r2SCAN+rVV10 predicts that a vacuum-separated Hf0.5Zr0.5O2 (101) slab containing 8 cation planes and constructed from the non-centrosymmetric orthorhombic structure (space group Pca2_1) (polar along c, Hf and Zr ordered in alternate layers, after adsorption of 3 NH3 on each face of the 37 Å² cell) (remark: not checked against measurements) has an energy of the crystal that it was cut from relative to the bulk monoclinic (P21/c) phase of 38.7 meV per cation.
r2SCAN on r2SCAN+rVV10 geometries predicts that a free-standing (101) slab of tetragonal (P42/nmc) HfO2 with 8 cation layers (hkl in the 3.6 × 3.6 × 5.2 Å cell setting, 4 H2O/45 Å² adsorbed on each face) (remark: not checked against measurements) has an energy of the crystal that it was cut from relative to the bulk monoclinic (P21/c) phase of 147.5 meV per cation.
one-shot HSE06 on r2SCAN+rVV10 orbitals and geometries gives a vacuum-separated ZrO2 (101) slab containing 8 cation planes and constructed from the non-centrosymmetric orthorhombic structure (space group Pca2_1) (top and bottom surfaces each with 3 NH replacing oxygen per 37 Å² cell, polar direction c) (remark: not checked against measurements) an energy of the crystal that it was cut from relative to the bulk monoclinic (P21/c) phase of 62.4 meV per cation.